Calculated properties

Experimentally, HfO2 (PbCl2 type, Pnma) has a bulk modulus of 340 GPa. Within r²SCAN, anatase HfO₂ is found to have a bulk modulus of 195 GPa.